Simulation summary

With r²SCAN+rVV10, we obtain for IrAg$_{2}$CsCl$_{8}$ (space group P-1, no. 2) a mean Bader charge on cesium atoms of 0.88 e, a mean Bader charge on silver atoms of 0.76 e, a mean Bader charge on iridium atoms of 1.19 e and a mean Bader charge on chlorine atoms of -0.45 e. Calculations on beta-Y$_{2}$NCl$_{3}$ with HSE yield a calculated direct band gap of 3.76 eV and a calculated E$_{g}$^SOC of 3.10 eV. With r²SCAN+U, we obtain for NiZnP$_{2}$O$_{7}$ (space group P2$_{1}$/c, no. 14) an energy offset ΔE to the next same-spin valence band of 0.00 eV. Calculations on Nb4CoNi (space group P4/mcc) with r²SCAN yield a real permittivity ε′ at 633 nm of -5.1 and an absorptive part ε$_{2}$ of the complex permittivity for 633 nm light of 31. With r²SCAN, we obtain for Sn$_{3}$CuNb$_{12}$ (space group Pmmm, no. 47) an Im ε$_{inter}$ at ħω = 0.5 eV of 120, an Im ε$_{inter}$ at ħω = 0.75 eV of 74, an Im ε$_{inter}$ at ħω = 1 eV of 41, an Im ε$_{inter}$ at ħω = 1.25 eV of 35, an Im ε$_{inter}$ at ħω = 1.5 eV of 35 and an Im ε$_{inter}$ at ħω = 2 eV of 26. Calculations on Mg3RhAg2In3 (space group P-62m) with r²SCAN yield an unscreened free-electron (Drude) plasma energy of 5.16 eV, a lowest principal unscreened plasma frequency of 4.26 eV, a ħω of the lowest plasmon of 11.25 eV, a plasmonic quality factor −ε$_{1}$/ε$_{2}$ at 633 nm of 0.35, a solar energy absorption of an opaque layer of 32 % and a T$_{vis}$ of a 10 nm film of 21 %. Calculations on PuNpKCl$_{6}$ (space group P-31c, no. 163) with HSE yield a calculated bandgap energy of 1.41 eV. With r²SCAN, we obtain for ZnCuP$_{2}$O$_{7}$ (space group P2$_{1}$/c, no. 14) a magnetization M of 0.00 μB/atom. With r²SCAN, we obtain for Pa$_{3}$AcO$_{8}$ (space group R-3m, no. 166) a magnetization M of 0.17 μB/atom. Calculations on Ag2ZnI3Br (space group Pmn21) with r²SCAN+rVV10 yield a Bader volume averaged over Ag sites of 24.8 Å^3, a Bader volume averaged over Zn sites of 15.1 Å^3, a Bader volume averaged over I sites of 43.8 Å^3 and a Bader volume averaged over Br sites of 35.7 Å^3. Calculations on Am2O2(CO3) (space group Cmcm) with r²SCAN shifted to the HSE06 gap yield a n(0) of 2.01, an ion-clamped dielectric constant of 4.05, a refractive index at 589 nm of 2.09, an optical birefringence (λ → ∞) of 0.149, a birefringence Δn at 589 nm of 0.181 and an Abbe number V$_{d}$ of 11. Calculations on Cu$_{6}$Ca$_{2}$Sb$_{5}$ (space group I4/mmm, no. 139) with r²SCAN yield a principal EFG component V$_{zz}$ at the Ca site of 0.18 ×10²¹ V/m², an EFG asymmetry parameter η at the Ca site of 0.00, a Ca NQCC (absolute value) of 0.178 MHz and a highest ν$_{NQR}$(Ca) of 0.038 MHz. With r²SCAN, we obtain for Y₅Ir₂Bi (space group I4/mcm, #140) a calculated bandgap energy of 0.00 eV. Calculations on PbLu2S4 (space group Pnma) with r²SCAN yield a calculated direct band gap of 2.62 eV and a calculated E$_{g}$^SOC of 2.08 eV. Calculations on Y2Ni4CuGe3 (space group P-4m2) with r²SCAN yield an Im ε$_{inter}$ at ħω = 3 eV of 8.1 and an Im ε$_{inter}$ at ħω = 5 eV of 7.3. Calculations on Sc$_{6}$CSb$_{2}$ (space group Fm-3m, no. 225) with r²SCAN yield an absorption cross section per unit volume of a small sphere in water from 400 to 700 nm of 15 μm²/μm³ and an absorption cross section per unit volume of a small sphere in water from 700 to 1350 nm of 10 μm²/μm³. With r²SCAN+rVV10, we obtain for YK$_{2}$SbTe$_{4}$ (space group P2/m, no. 10) an average electron effective mass of 0.26 m₀. Calculations on ZrTiTe4 (space group P2/m) with r²SCAN+rVV10 yield a resistivity × MFP, worst axis of 79.3 ×10⁻¹⁶ Ω m². Calculations on InWHf$_{2}$ (space group P4/mmm, no. 123) with r²SCAN yield a stiffness matrix element C$_{11}$ of 228 GPa, a stiffness matrix element C$_{12}$ of 109 GPa, a stiffness matrix element C$_{13}$ of 106 GPa, a stiffness matrix element C$_{33}$ of 171 GPa, a stiffness matrix element C$_{44}$ of 81.0 GPa and a stiffness matrix element C$_{66}$ of 88.2 GPa. Calculations on ZnMnTe2 (space group R3m) with r²SCAN+rVV10 yield a hole effective mass in the ab plane of 0.48 m₀ and an effective mass of holes in the c direction of 6.2 m₀. With r²SCAN, we obtain for NiWB$_{2}$ (space group Pnma, no. 62) an unscreened free-electron (Drude) plasma energy of 3.38 eV, a lowest principal unscreened plasma frequency of 3.08 eV, a plasmonic quality factor −ε$_{1}$/ε$_{2}$ at 633 nm of 0.02, a solar energy absorption of an opaque layer of 44 %, a T$_{vis}$ of a 10 nm film of 25 % and a spectral extent of optical hyperbolicity of 0.00 eV. Calculations on Ba2PdIn4Ga3 (space group P-4m2) with r²SCAN yield an Im ε$_{inter}$ at ħω = 0.5 eV of 65, an Im ε$_{inter}$ at ħω = 0.75 eV of 47, an Im ε$_{inter}$ at ħω = 1 eV of 24, an Im ε$_{inter}$ at ħω = 1.25 eV of 21, an Im ε$_{inter}$ at ħω = 1.5 eV of 27 and an Im ε$_{inter}$ at ħω = 2 eV of 23. Calculations on VCr$_{2}$S$_{4}$ (space group C2/m, no. 12) with r²SCAN yield a n(Cr 3d) per atom summed over filled states of 4.8, a centroid of the occupied Cr 3d PDOS (E$_{VBM}$ = 0) of -2.90 eV, a n(V 3d) per atom summed over filled states of 3.8, a centroid of the occupied V 3d PDOS (E$_{VBM}$ = 0) of -1.63 eV, a n(S 3p) per atom summed over filled states of 4.7 and a centroid of the occupied S 3p PDOS (E$_{VBM}$ = 0) of -3.98 eV. Calculations on pyrite-type SiAs2 (space group Pa-3) with r²SCAN yield an Im ε$_{inter}$ at ħω = 0.5 eV of 2.7, an Im ε$_{inter}$ at ħω = 0.75 eV of 6.7, an Im ε$_{inter}$ at ħω = 1 eV of 17, an Im ε$_{inter}$ at ħω = 1.25 eV of 19, an Im ε$_{inter}$ at ħω = 1.5 eV of 17 and an Im ε$_{inter}$ at ħω = 2 eV of 21.